Calculated properties

| Crystal | Case | Functional | Remark | Removal energy at the easiest site found, with any ligands taken from the surface [eV] |
|---|---|---|---|---|
| H-covered Si(100) at 5.1 H atoms/nm², starting from the clean p(2×2) buckled-dimer surface | removal of one surface atom as SiH2(g), A = 1.18 nm² per surface cell | r2SCAN+rVV10 | not checked against measurements; an upper bound | 6.60 |